DFT results

Hf-doped InGaZnO4 (R3m, 4% of In sites, 4.9×10²⁰ cm⁻³), Ga–Zn layer-segregated crystal, periodically repeated neutral dopant, fixed undoped r2SCAN cell, 3m-symmetric site, no spin–orbit coupling / TASK on r2SCAN geometries (remark: the same calculation in HSE06 missed its lab check; another form is close in energy, and other methods may prefer it) / Fermi level position with respect to the valence band edge (EF − Ev): 3.376 eV / upward shift of the absorption onset energy: 0.713 eV / electron conductivity effective mass: 0.373 m0 / ħω_p: 1.35 eV
AlHI2(ads) → AlHI(ads) + I(ads) on Al/Cu-terminated η2-CuAl(001) in the b < c < a axis setting / RPBE//rev-vdW-DF2 (remark: this method puts whole depositions too far uphill) / ΔEr (each adsorbed species calculated separately): -0.02 eV
reactant complex (RC) for Ta(N(CH3)2)5 + H → Ta(CH3NCH2)(N(CH3)2)4 + H2, a gas-phase abstraction, spin multiplicity 2 / PBE0-D3(BJ)//ωB97X-D3(BJ) (remark: not checked against measurements) / enthalpy change from the free reactants at 298 K: -55.5 kJ mol⁻¹
the reaction Ru(acac)2(CO)2* → Ru(acac)(CO)2* + acac* on Ru(0001) precovered with 12.6 Si per nm², 1.59 nm² cell, acac: acetylacetonate / harmonic transition-state theory on optB88-vdW//rev-vdW-DF2 (remark: the same calculation in rev-vdW-DF2 missed its lab check on clean surfaces' barriers; the surface itself rearranges; an adsorbed state may be short-lived; the layer has a lower arrangement that the search missed; the search may have missed a lower arrangement of the layer; the path may rise further; only an estimate, as no saddle converged; may be too fast, as any rise to the separated fragments isn't counted) / log10 of the forward rate constant in s⁻¹ at 200 °C: 3.8 / log10 of the forward rate constant in s⁻¹ at 300 °C: 5.3 / log10 of the forward rate constant in s⁻¹ at 400 °C: 6.3